Computed values

According to PBE, the (112̄0) surface of B₃P₂Sb [P3m1] (film thickness 8.5 Å) has a mean distance to the nearest neighbour of 1.987 Å, a distance between the film's outermost nuclei of 7.894 Å and a shortest distance between two atoms of 1.910 Å. At the PBEsol level, the (100) surface of TaNbTe₈ [P422] (film thickness 19.4 Å) shows a mean distance to the nearest neighbour of 2.865 Å, a distance between the film's outermost nuclei of 17.21 Å and a shortest distance between two atoms of 2.842 Å. At the PBE level, the (0001) surface of hcp K (film thickness 11.7 Å) (remark: doubtful) shows a mean distance to the nearest neighbour of 4.668 Å and a shortest distance between two atoms of 4.668 Å. According to PBEsol, the (101̄0) surface of greenockite (CdS) (film thickness 3.6 Å) has a mean distance to the nearest neighbour of 2.436 Å, a distance between the film's outermost nuclei of 1.717 Å and a shortest distance between two atoms of 2.436 Å. At the PBEsol level, the (001) surface of karrooite (MgTi2O5) [Cmcm] (5.0 Å film) shows a mean distance to the nearest neighbour of 1.810 Å, a distance between the film's outermost nuclei of 4.069 Å and a shortest distance between two atoms of 1.677 Å. According to PBEsol, the (001) surface of Ba₂CuO₃ [Immm] (film thickness 19.5 Å) has a mean distance to the nearest neighbour of 2.183 Å, a distance between the film's outermost nuclei of 16.77 Å and a shortest distance between two atoms of 1.890 Å. According to PBEsol, the (10-11) surface of PtTe [R-3m] (13.5 Å film) has a mean distance to the nearest neighbour of 2.571 Å, a distance between the film's outermost nuclei of 14.01 Å and a shortest distance between two atoms of 2.557 Å. According to PBE, the (11-20) surface of TiNbN2 [P-6m2] (8.9 Å film) has a mean distance to the nearest neighbour of 2.078 Å, a distance between the film's outermost nuclei of 7.277 Å and a shortest distance between two atoms of 1.953 Å.